First-principles data

Within r2SCAN+rVV10, O3Rb2Sn2 [R-3m, no. 166] is found to have a heat of formation of -1.62 eV atom⁻¹.

F48Ga7Ti8V [P-1, no. 2] was studied in r2SCAN+U, where its heat of formation equals -3.32 eV atom⁻¹.

AgKNd2S4 [Cmcm, no. 63] was studied in r2SCAN+rVV10, where its heat of formation equals -1.85 eV atom⁻¹.

Within DFT-r2SCAN, AgBe2Pd3 [P4/mmm, no. 123] is found to have a heat of formation of -0.46 eV atom⁻¹.

Ag16CrHg8Se32Sn7 [Cm, no. 8] was studied in r2SCAN+rVV10, where its heat of formation equals -0.26 eV atom⁻¹.

Ni32C [Pm-3m] (no spin) was studied in DFT-r2SCAN, where its heat of formation equals 0.12 eV atom⁻¹.

Within r2SCAN+rVV10, Al2OSc4 [I4/mmm, no. 139] is found to have a heat of formation of -1.15 eV atom⁻¹.

Ga3N3OZn [Pmn21, no. 31] was studied in DFT-r2SCAN, where its heat of formation equals -0.90 eV atom⁻¹.

Within DFT-r2SCAN, MoO54Zr26 [Fm-3m, no. 225] is found to have a heat of formation of -3.63 eV atom⁻¹.

Within r2SCAN+rVV10, luzonite-type Ga3InP4 is found to have a heat of formation of -0.45 eV atom⁻¹.

Within DFT-PBEsol, GeY2 [P-62m, no. 189] is found to have a heat of formation of -0.70 eV atom⁻¹.

Within optB86b-vdW, N2Y3 [R-3m, no. 166] is found to have a heat of formation of -1.51 eV atom⁻¹.